Computed values

- ScHfP2 (space group I4_1/amd): r2SCAN formation energy from the elements -1.58 eV per atom
- Au2Ga2Sb (space group P6_3/mmc), neutral Sb vacancy defect, 30-atom cell, from the pure elements: r2SCAN E_form 0.52 eV
- Pd5AuIn4 (space group P4/mmm), Li-for-Au substitution, 1 in 4: PBEsol energy of substitution -0.73 eV
- CuNi3O4 (space group Fmmm): MACE-MPA-0 (machine-learned potential) bulk modulus B 109 GPa